Computed values

Calculations on Nb6Mo2WPt3 (Immm) with GGA-PBEsol (remark: doubtful: the cells may differ in a second way, such as a distortion that only some of them made, so their differences needn't come from the stated change) yield an avg. distance from Mo to its 8 NNs of 2.789 Å and an avg. distance from W to its 8 NNs of 2.741 Å. With GGA-PBEsol, we obtain for ZrNbMo2Ge2 (P4mm) (remark: without LO-TO splitting) a highest optical phonon frequency at Γ of 270 cm-1. Calculations on Cd₃Zn₃S₂Te₄ (Cm) (+1.5% biaxial strain in the (001) plane, other dimensions held) with HSE06 hybrid DFT yield an avg. NN distance rNN of 2.574 Å, a shortest S nearest-neighbour distance of 2.392 Å and a distance from sulfur to the furthest atom in its first coordination sphere of 2.690 Å. With r²SCAN+SOC, we obtain for MoGeC2 (P3m1) an atomic volume of 12.3 A^3/atom. Calculations on SnPb5S2Se4 (C2/m) with DFT-LDA yield a calculated bandgap of 0.00 eV. With HSE06 hybrid DFT, we obtain for BaPdO₃ (P6₃/mmc) a calculated minimum direct band gap of 3.451 eV. With PET-OMAD-S (machine-learned potential), we obtain for Ag2CdSiS4 (Pmn21) (+2.4% shear strain between [010] and [100]) a lowest optical phonon frequency at Γ (imaginary shown as negative) of 34.94 cm-1. With GGA-PBEsol, we obtain for W₃Mn (Fm3̄m) a lowest optical phonon frequency at Γ (imaginary shown as negative) of 159.7 cm-1.